Simulation summary

When La2CuSnS5 (Cmc21) is calculated with DFT (r2SCAN), the main component V_zz of the EFG tensor at Cu is 6.34 ×10²¹ V/m², the η of the EFG at Cu is 0.31, the Cu NQCC (absolute value) is 33.7 MHz, the maximum copper nuclear quadrupole resonance (NQR) frequency is 17.1 MHz, the main component V_zz of the EFG tensor at Sn is -3.37 ×10²¹ V/m² and the η of the EFG at Sn is 0.12.

When Ba3PtAu (Cmmm) is calculated with DFT (r2SCAN), the fraction of daylight transmitted by a 10-nm-thick film is 62 %, the spectral width of the hyperbolic regime is 0.00 eV and the average interband contribution to Im(ε) in the 800–2500 nm range is 26.